DFT results

Crystal & System & Functional & Remark & Distance from the attacked Nb to the leaving O [Å] & Distance from the attacked Nb to the molecule's O [Å] & Distance from the molecule's O to the transferred H [Å] & Distance from the leaving O to the transferred H [Å] \\
\hline
amorphous Nb2O5 & reaction Nb-O + H2O → Nb-OH + H-O of one molecule with one Nb-O bond, at one 1.91 Å bond picked as typical, with the attacked Nb bonded to 5 O, and the leaving O to 2 Nb at an angle of 151° to the bond, with the molecule beside it, before it reacts & r2SCAN+rVV10 & a learned potential made the glass; other bonds change too & 1.88 & 3.95 & 0.97 & 5.33 \\